Computed values

MnOF2 (space group P4/mmm)
functional: DFT-PBEsol
DOS within ~0.4 eV of E_F: 0.377 states/eV per atom
spin polarization ratio near the Fermi energy: 69.97 %
maximum site-projected spin moment: 2.842 μB

orthorhombic Cu₃Ni₃Ti₄ (space group Cmmm, orthorhombic), SL with (m, n) = (1, 1)
functional: HSEsol
net magnetization: 0.10 μB per atom

orthorhombic Co₂GeSiZr (space group Cmme, orthorhombic), SL with (m, n) = (2, 2)
functional: DFT (r2SCAN)
calculated band gap E_g: 0.00 eV

ScCu2Ag2Sn (space group Imm2), 1 + 1 superlattice
functional: PET-OMat-S (machine-learned potential)
mean atomic volume: 17.5 A^3/atom

tetragonal AlGaPd₂ (space group P4/mmm, tetragonal), SL with (m, n) = (3, 3)
functional: DFT-PBEsol
Debye characteristic temperature from elastic data: 291.7 K

Ca2ZrPbO6 (space group C2/m)
functional: DFT-PBEsol
enthalpy of formation: -2.58 eV per atom

monoclinic As₂Fe₂NSr₂ (space group C2/m, monoclinic)
functional: hybrid DFT (HSE06)
calculated band gap E_g: 0.00 eV

orthorhombic FeNi₄Pt (space group Amm2, orthorhombic)
functional: PBEsol+DMFT
calculated band gap E_g: 0.00 eV

rhombohedral Ag₃Pt₂Ti₃ (space group R-3m, rhombohedral), SL with (m, n) = (2, 2)
functional: mBEEF
calculated band gap E_g: 0.00 eV

V2Ni3Pd3 (space group Pmmm), 1 + 1 superlattice
functional: BEEF-vdW
remark: doubtful: it includes the strain energy of another functional's geometry
enthalpy of formation: -0.16 eV per atom

trigonal AgTe₂Y (space group P-3m1, trigonal)
functional: DFT (r2SCAN)
mean atomic volume: 28.9 A^3/atom

Cr4BC (space group P4/mbm), 2 + 2 superlattice
functional: DFT-PBEsol
enthalpy of formation: -0.24 eV per atom

CoO₂Pt delafossite
functional: DFT (r2SCAN)
DOS within ~0.4 eV of E_F: 0.181 states/eV per atom

tetragonal CdN₄NiSn₂ (space group I-4, tetragonal), SL with (m, n) = (1, 1)
functional: hybrid DFT (HSE06)
net magnetization: 0.25 μB per atom

monoclinic GeNa₄O₆Si (space group Cm, monoclinic), SL with (m, n) = (1, 1)
functional: DD-RSH-CAM
calculated band gap E_g: 7.88 eV

tetragonal PbSnTe₂ (space group P4/nmm, tetragonal), SL with (m, n) = (4, 4)
functional: hybrid DFT (HSE06)
volumetric mass density: 7.221 g/cm³
mean nearest-neighbor separation: 3.183 angstrom
a: 4.551 angstrom
c-axis length: 25.81 angstrom
mean bond length at the Pb site for 6-fold coordination: 3.235 angstrom
mean bond length at the Sn site for 6-fold coordination: 3.207 angstrom

triclinic H₂In₂SSe (space group P-1, triclinic), SL with (m, n) = (2, 2)
functional: HSE06+D3
volumetric mass density: 3.969 g/cm³
mean nearest-neighbor separation: 1.968 angstrom
a: 3.952 angstrom
b: 3.952 angstrom
c-axis length: 21.20 angstrom
mean bond length at the Se site for 3-fold coordination: 2.623 angstrom

Cs3RbK2BiAs (space group P3m1), 2 + 2 superlattice
functional: hybrid DFT (HSE06)
volumetric mass density: 3.611 g/cm³
mean nearest-neighbor separation: 3.705 angstrom
a: 6.181 angstrom
c-axis length: 23.53 angstrom
mean bond length at the Bi site for 11-fold coordination: 3.953 angstrom
mean bond length at the As site for 11-fold coordination: 3.862 angstrom

tetragonal Cr₂InMn₃ (space group P4/mmm, tetragonal)
functional: DFT (r2SCAN)
enthalpy of formation: 0.42 eV per atom

La2ZnCdSi2 (space group Pc), 2 + 2 superlattice
functional: PET-MAD-S 1.6 (machine-learned potential)
Voigt–Reuss–Hill shear modulus: 33.34 GPa
polycrystalline Young's modulus (Hill): 85.57 GPa
ν_VRH: 0.283
longitudinal sound speed in the polycrystalline material: 4.314 km s⁻¹
isotropic aggregate V_S: 2.372 km s⁻¹
Debye characteristic temperature from elastic data: 273.2 K

FeCl2, sheet
functional: r2SCAN+rVV10
workfunction: 5.42 eV

monoclinic Cs₂NiRhS₄ (space group P2/c, monoclinic), SL with (m, n) = (2, 2)
functional: hybrid DFT (HSE06)
enthalpy of formation: -0.75 eV per atom

NiO2, sheet, two layers, parallel, O over a deeper O
functional: HISS
calculated band gap E_g: 3.57 eV

antifluorite CMg₂
functional: B3LYP
calculated band gap E_g: 2.10 eV